Simulation summary

With r2SCAN meta-GGA, we obtain for Mg2In3TiS8 (R-3m) a band centre from the valence band top (filled shells, S 3p) of -3.26 eV.
Calculations on monoclinic C6H14CuN2O6 (P21) with r2SCAN+rVV10 yield a calculated least direct gap of 1.78 eV.